We ran B3LYP-D4/C-PCM with no outer waters on aqueous [Co(C6H6O7)(H2O)3] (octahedral, quartet, ligand bound by 1 alcohol OH and 2 carboxyl O, protonated at carboxyl O and coordinated alcohol O; ligand, in any protonation state: citrate) and found that its shortest Co–ligand bond distance among the carboxyl O donors is 2.043 Å, its maximum Co–O(carboxyl) bond distance is 2.062 Å, its bond length from Co to the ligand's alcohol OH is 2.151 Å, its shortest bond distance between cobalt and an aqua ligand is 2.133 Å and its maximum Co–O(water) bond length is 2.149 Å. When an O atom (bonded to 2 Si at 1.61 to 1.64 Å with an angle of 137°; 2.6 Å from the defect's centre; 5.4 Å into the amorphous SiO2 from the interface) at an O vacancy (charge 0; 4.7 Å into the amorphous SiO2 from the interface) in a stack of SiO2 on Si0.75Ge0.25(110) strained to Si is calculated with PBEsol ΔSCF on HSE06 geometries (remark: atoms' shifts narrowly missed their lab check; one small model of the interface), the XPS binding-energy shift of O 1s from the same atom's defect-free value is -0.28 eV, the ΔE<sub>B</sub>^initial(O 1s) vs. the same atom without the defect is -0.05 eV and the final-state (screening) contribution to the O 1s binding energy shift relative to the same atom in the defect-free structure is -0.23 eV. We ran scalar-relativistic ωB97M-V on an isolated neutral As–Os atom pair (lowest state found, referenced to the free atoms) (remark: not checked against measurements) and found that its interaction energy ΔE<sub>int</sub> at 0.35 Å is 8609.3 eV, its interaction energy ΔE<sub>int</sub> at 0.4 Å is 5875.4 eV, its interaction energy ΔE<sub>int</sub> at 0.45 Å is 4142.3 eV, its interaction energy ΔE<sub>int</sub> at 0.5 Å is 2971.6 eV, its interaction energy ΔE<sub>int</sub> at 0.6 Å is 1552.3 eV and its interaction energy ΔE<sub>int</sub> at 0.7 Å is 858.8 eV. When the reaction O-AlCl2* + OH → O-AlCl(OH)* + Cl (ligand's substitution by a radical; following O-H* + AlCl3 → O-AlCl2* + HCl; the grafted Al is bonded to one O and one OH of the surface) on α-cristobalite SiO<sub>2</sub>(101) slab with 4.9 single Si–OH groups per square nanometer of surface (slab area 1.63 nm² per cell) is calculated with rev-vdW-DF2//r²SCAN+rVV10 (remark: not checked against measurements), the transition state energy E<sub>TS</sub> referenced to the non-interacting reactants is -1.10 eV and the activation barrier for the reverse reaction, starting from the adsorbed products is 0.14 eV. When SiF<sub>4</sub> on unpassivated InP(110) (molecular adsorption, coverage 0.68 nm⁻²) is calculated with HSE06-D3//r²SCAN+rVV10 (remark: the same calculation in r2SCAN+rVV10 missed its lab check), the adsorbate binding energy E<sub>b</sub> (more negative = stronger binding) is -0.47 eV. When the reaction [C4H10O3Si]H* + MoO2Cl2 → [C4H10O3Si]MoO2Cl* + HCl at a full inhibitor layer of butyltrihydroxysilane (bound by Si(nBu)(OH)3 + OH* → SiC4H11O3* + H2O; 3.6 per nm²), less one molecule per cell, on amorphous Al<sub>2</sub>O<sub>3</sub> film surface with an areal OH density of 7.2/nm² (at a gas pressure of 10 Pa, in a 1.11 nm² simulation cell) is calculated with transition-state theory on optB88-vdW//r²SCAN+rVV10 (remark: not checked against measurements; an unconfirmed saddle; one patch of a glass that a learned potential made; the reference layer relaxed to a lower form; the slab has a lower form; with estimated vibrations), the log k (base 10, k in s⁻¹) for the surface reaction from the adsorbed state at 400 °C is 4.8. We ran PBE0-D3(BJ)//ωB97X-D3(BJ) on the gas-phase dissociative electron attachment e⁻ + Zr(NHMe)(OMe)3 → Zr(OMe)3 + NHMe⁻ (remark: not checked against measurements) and found that its thermochemical threshold E<sub>th</sub>(0 K) is 3.46 eV. When an ordered monolayer of the thiol C6H5F9S (R-SH → RS* + H*, R = 1H,1H,2H,2H-perfluorohexyl, H* on a surface anion) on unmodified WO<sub>3</sub>(001) in the monoclinic phase (Γ = 3.69 molecules nm⁻², 2/cell) is calculated with optB88-vdW on rev-vdW-DF2 geometries (remark: not checked against measurements; protons moved, so the layer isn't quite the equation's product), the ΔE<sub>rxn</sub> per molecule (vs uncoated surface + gas, negative if favourable) is -1.73 eV. We ran r²SCAN+rVV10 on a single Pt adatom on one layer of pseudomorphic Pt on W(110) (remark: not checked against measurements; the added element's arrangement is assumed) and found that its surface migration energy by the hopping mechanism, easiest direction is 0.406 eV. When tetragonal (P42/nmc) HfO2 with Al on 12.5% of the cation sites, Ge on 6.25% of the cation sites and compensating vacancies on 3.12% of the O sites (stress-free, one quasi-random Hf26Al4Ge2O62 cell) is calculated with r²SCAN+rVV10 (remark: the tetragonal cell is distorted, and is tetragonal only on average), the mean Born effective charge on Al atoms is 3.18 e, the mean Born effective charge on Hf atoms is 5.08 e, the mean Born effective charge on Ge atoms is 4.07 e and the mean Born effective charge on O atoms is -2.47 e. When the reaction Ru(tmm)(CO)3 → Ru(tmm)(CO)2* + CO* (Ru(tmm)(CO)3 = tricarbonyl(trimethylenemethane)ruthenium) at a full inhibitor layer of benzenethiol (bound by PhSH → C6H5S* + ½ H2; 5.4 per nm²) on Cu(111) (clean surface) (at a gas pressure of 10 Pa, in a 1.48 nm² simulation cell) is calculated with transition-state theory on optB88-vdW//r²SCAN+rVV10 (remark: not checked against measurements; a surface atom is drawn up, over an unknown barrier; from a constrained structure, not a true saddle; the final products' energy is unknown; with estimated vibrations), the base-10 logarithm of the per-site net rate in s⁻¹ at 150 °C, assuming no competing reactions is -26.7, the base-10 logarithm of the per-site net rate in s⁻¹ at 250 °C, assuming no competing reactions is -21.7 and the base-10 logarithm of the per-site net rate in s⁻¹ at 350 °C, assuming no competing reactions is -18.3. When an In atom (bonded to 6 O at 2.07 to 2.33 Å) in amorphous In<sub>2</sub>O<sub>3</sub> (a-In<sub>2</sub>O<sub>3</sub>) (quenched sample no. 4, free of defects) is calculated with r2SCAN (remark: such values missed their lab check, which had only other elements; a learned potential made the glass), the quadrupole coupling constant C_Q of ¹¹⁵In is -204 MHz and the asymmetry parameter η of the electric field gradient tensor is 0.40. We ran RPA@PBEsol//r²SCAN+rVV10 on OH adsorbed on θ-TaN(0001), with a full layer of NH in the places of the next N (coverage 1.12 per nm², intact) (remark: not checked against measurements; an idealized termination; at best metastable, as a reacted form is lower in r2SCAN+rVV10; a bond of the surface opens) and found that its adsorbate binding energy E<sub>b</sub> (more negative = stronger binding) is -1.46 eV. When antisite Ga on the N sublattice in wurtzite gallium(III) nitride (charge +1, spin 3/2, about C3v symmetry, nucleus: Ga with 4 N at 1.92 to 1.96 Å, 4.94 Å from the atom with the most spin, mean of 3 alike) is calculated with HSE06, the ⁶⁹Ga quadrupole coupling constant is -10.8 MHz, the η<sub>Q</sub> is 0.70, the ∫(ρ↑ − ρ↓) dV over the atom's Voronoi cell is 0.007 electrons, the s contribution to the site's PAW-sphere spin magnetisation is 0.001 electrons, the N<sub>p</sub>↑ − N<sub>p</sub>↓ in the atom's PAW sphere is 0.005 electrons and the d contribution to the site's PAW-sphere spin magnetisation is 0.002 electrons. We ran transition-state theory on ωB97M-V//r²SCAN+rVV10 on PH3 adsorbed on amorphous HfO<sub>2</sub> film surface with an areal OH density of 6.7/nm² (simulation cell cross-section 1.19 nm²) (remark: not checked against measurements; one patch of a glass that a learned potential made) and found that its Arrhenius activation energy for molecular desorption (250 °C) is 0.49 eV, its base-10 logarithm of the rate constant for desorption of the intact molecule in s⁻¹ at 150 °C is 9.0, its base-10 logarithm of the rate constant for desorption of the intact molecule in s⁻¹ at 250 °C is 10.1, its base-10 logarithm of the rate constant for desorption of the intact molecule in s⁻¹ at 350 °C is 10.9 and its base-10 logarithm of the rate constant for desorption of the intact molecule in s⁻¹ at 450 °C is 11.4. We ran r2SCAN on an O atom (bonded to 2 Ga and 2 Zn at 1.85 to 2.08 Å) in amorphous InGaZnO4 (cooled at 270 K/ps) (defect-free, quenched sample 8) (remark: such values missed their lab check; a learned potential made the glass) and found that its ¹⁷O QCC (C_Q) is -2.94 MHz and its asymmetry parameter η of the electric field gradient tensor is 0.65. When a near-interface Ge dangling bond backed by three Ge, Al<sub>2</sub>O<sub>3</sub> on Ge(001) (0.3 Å beneath the top (001) surface of Ge in contact with Al<sub>2</sub>O<sub>3</sub>, interface 1) is calculated with HSE06 (remark: one site in one model), the total spin moment in charge state +1 is 0.00 μB, the shortest bond distance from the Ge atom, to a neighbouring O, charge state +1 is 1.844 Å and the IAO charge of the Ge atom, charge state +1 is 0.55 e. We ran harmonic transition-state theory on rev-vdW-DF2 on IrH(ad) + H(ad) → Ir(ad) + H<sub>2</sub>(ad) on Ir(111) (remark: this method missed its lab check on barriers; probably too high; no saddle, and the path may rise further) and found that its log10 of the site-normalized forward rate constant in s⁻¹ at unit coverages, 200 °C is 4.8, its log10 of the site-normalized forward rate constant in s⁻¹ at unit coverages, 300 °C is 6.7, its log10 of the site-normalized forward rate constant in s⁻¹ at unit coverages, 400 °C is 8.1 and its common logarithm of the rate constant of the back reaction in s⁻¹ per site, at 300 °C and unit coverages is 12.4. When Li<sub>2</sub>IrGa in F-43m (crystal structure from r2SCAN) is calculated with HSE06, the average Fermi velocity is 10.6 ×10⁵ m/s. When a free-standing (011) film of 6 cation layers cut from polar orthorhombic (Pca21) Hf0.5Zr0.5O2 (polar axis c, Hf and Zr in alternate planes, with 1 × (OH⁻ added on the positive face and H⁺ added on the negative face) per 37 Å² cell) is calculated with r²SCAN+rVV10 (remark: not checked against measurements), the Δd_1,2/d<sub>bulk</sub> (cation layers counted from the positive-polarization face) is -23.0 %, the Δd_2,3/d<sub>bulk</sub> (cation layers counted from the positive-polarization face) is 12.1 %, the Δd_3,4/d<sub>bulk</sub> (cation layers counted from the positive-polarization face) is -4.2 %, the Δd_4,5/d<sub>bulk</sub> (cation layers counted from the positive-polarization face) is 6.3 % and the Δd_5,6/d<sub>bulk</sub> (cation layers counted from the positive-polarization face) is -10.8 %. When a missing N atom complexed with Ge replacing Si in β-trisilicon tetranitride (charge 0, spin 1/2, on the N site with 3 Si at a mean 1.73 Å, about Cs symmetry, nucleus: N with 3 Si at 1.71 to 1.72 Å, 4.69 Å from the atom with the most spin) is calculated with r²SCAN on HSE06 geometries (remark: in a test radical the isotropic part was over 25% off the all-electron value), the ¹⁴N isotropic hyperfine coupling constant is 25.8 MHz and the nitrogen-14 anisotropic hyperfine parameter (A∥ − a)/2 is 4.44 MHz. When an In atom (neighbours O at 2.06, 2.08, 2.11, 2.11 and 2.25 Å; nearest metal In at 3.20 Å; 5.09 Å from the defect) at an O vacancy (charge +1; the missing O was bonded to 3 In and 1 Ga; nearest metals Ga at 1.9 Å, In at 2.3 Å, In at 2.5 Å, In at 2.8 Å and In at 3.5 Å) in amorphous In-Ga-Zn-O (In:Ga:Zn = 10:1:1) is calculated with r2SCAN (remark: a learned potential made the glass; this form is never the stable one in HSE06), the atomic s spin population ρ<sub>s</sub> in the PAW sphere is 0.004 electrons, the n<sub>p</sub>↑ − n<sub>p</sub>↓ within the atomic PAW sphere is 0.003 electrons and the net spin of d character in the atom's projector augmented-wave sphere is 0.001 electrons. When the initial uptake of (1-ethyl-1,4-cyclohexadiene)(ethylbenzene)ruthenium after the inhibitor bis(dimethylamino)dimethylsilane (100 Pa; a full layer wherever it stays) on clean Ru(0001) vs. methylated amorphous SiO<sub>2</sub> as a proxy for SiOCH, with Si-CH<sub>3</sub> and OH densities of 2.8 and 1.4 nm⁻² (precursor pressure of 10 Pa) is calculated with transition-state theory on rev-vdW-DF2//r²SCAN+rVV10 (no better than guessing on published processes) (remark: this method missed its lab check on sticking probabilities; first steps on ideal surfaces, not a film's selectivity; one patch of a glass that a learned potential made; the slab may have a lower form; this approach missed its lab check on selectivity; uptake on Ru(0001) is rough; uptake on SiOCH may be too low), the log10(R_Ru(0001)/R_SiOCH) for uptake at 150 °C is -9.1. When the mean line of the regular O atoms inside the amorphous HfO2 in a stack of amorphous HfO2 on amorphous InGaZnO4 is calculated with HSE06 ΔSCF (remark: one small model of the interface; the band offset between the layers probably has the wrong sign), the O 1s binding energy shift relative to the average inside the amorphous InGaZnO<sub>4</sub> is -0.75 eV.